First-principles data

## CrRhSnO₆ (space group P4₂nm)
r2SCAN+U results
saturation magnetization: 0.12 T
degree of spin polarisation at the Fermi energy: 100 %

## Co₃NiPt₁₂ (space group P4/mmm)
r²SCAN results
saturation magnetization: 0.55 T
degree of spin polarisation at the Fermi energy: -15 %

## Y₆CoBi₂ (space group Imm2)
r2SCAN+rVV10 results
saturation magnetization: 0.18 T
degree of spin polarisation at the Fermi energy: 32 %

## Y₆CoNi (space group Pmc2₁)
r²SCAN results
saturation magnetization: 0.060 T
degree of spin polarisation at the Fermi energy: 36 %

## SrV₂O(PO₄)₂ (space group Pnma)
r2SCAN+U results
saturation magnetization: 0.26 T

## TlNpVO₆ (space group C2)
r²SCAN results
saturation magnetization: 0.071 T

## Sr₂AmNbO₆ (space group P2₁/c)
r²SCAN results
saturation magnetization: 0.48 T

## Ba₄Co₂S₄I₅ (space group I4/m)
r2SCAN+rVV10 results
saturation magnetization: 0.024 T

## Mn3Fe (space group I4/mmm)
r²SCAN results
saturation magnetization: 1.20 T
degree of spin polarisation at the Fermi energy: -46 %

## UTe₄Cl₆ (space group C2/m)
r2SCAN+rVV10 results
saturation magnetization: 0.061 T
degree of spin polarisation at the Fermi energy: 64 %

## Tl₃CeSc₂S₆ (space group C2/m)
r2SCAN+rVV10 results
saturation magnetization: 0.039 T

## Gd₃Fe₄AmO₁₂ (space group Pm)
r2SCAN+U results
saturation magnetization: 0.050 T

## RbCuScCl₆ (space group C2)
r2SCAN+rVV10 results
saturation magnetization: 0.046 T

## Zr₅Bi (space group Cmmm)
r²SCAN results
saturation magnetization: 0.031 T
degree of spin polarisation at the Fermi energy: 7 %

## AgMnTe₂ (space group Ibam)
r2SCAN+rVV10 results
saturation magnetization: 0.42 T
degree of spin polarisation at the Fermi energy: 100 %

## Al2V2O7 (space group C2/c)
r2SCAN+U results
saturation magnetization: 0.19 T